DFT results

We ran r2SCAN meta-GGA on a near-interface Ge dangling bond with three O back-bonds at GeO2/Ge(001) (3.7 Å into the amorphous GeO2 from interface 2, total charge 0, reaction: Ge• + HCl → Ge-Cl + H) (remark: one path at one site in one model; the released atom ends up bonded, not free; an end point may not be fully relaxed; more than one step, with one saddle converged; not checked against measurements) and found that its energy of the transition state with respect to the neutral dangling bond plus free HCl is 1.10 eV.